Simulation summary

Task: estimate the DFT (PBE) result for the (110) surface of HfSnO4 (space group C2/m) (11.3 Å film).
Answer: surface energy 0.8 J/m²

Q: What does DFT-LDA give for the (100) face of ZrO2 (space group C2/m) (12.6 Å thick film) (remark: doubtful: it includes the strain energy of another functional's geometry)?
A: The surface energy is 1.0 J/m².
In the lab, ZrO2 (monoclinic, P21/c) shows a mean surface energy of 2.9 J/m² (surface enthalpy, hydrated surface, averaged over facets, calorimetry on nanoparticles).